TaCr$_4$NbC$_6$ [Pmmm, orthorhombic] was studied in DFT-PBEsol (remark: doubtful: the cell and its end members may not have kept one structure), where its formation energy referenced to the Pmmm phases of Ta$_5$NbC$_6$ and Cr$_5$NbC$_6$ equals 32.88 meV atom⁻¹.